Calculated properties

[r²SCAN] AuCu6Zn5 in Immm, orthorhombic: width of hyperbolic range = 0.00 eV, mean interband ε2 from 800 to 2500 nm = 27
[r²SCAN] Ga4IrPt3Y2 in P-4m2, tetragonal: nearest neighbours (Pt–Ga) = 2.44 Å, nearest neighbours (Ir–Ga) = 2.49 Å, nearest neighbours (Y–Ga) = 3.17 Å
[r2SCAN+rVV10] LiNbRb2Te4 in Fddd, orthorhombic: mean Bader charge (Rb) = 0.82 e, mean Bader charge (Li) = 0.86 e, mean Bader charge (Nb) = 1.32 e, mean Bader charge (Te) = -0.96 e
[r²SCAN] BaLaMg2Ru in P4/mmm, tetragonal, 99Ru Mössbauer spectroscopy: isomer shift against Ru metal (Ru) = -0.34 mm/s, quadrupole coupling (Ru) = 1.34 mm/s, field gradient Vzz (Ru) = 17.3 ×10²¹ V/m², field gradient's asymmetry (Ru) = 0.00